- C16H16O5S in P-1, No. 2: r2SCAN+rVV10 volume per atom 9.3 Å3/atom
- MnPtGe in P-6m2, No. 187: r²SCAN volume per atom 15.5 Å3/atom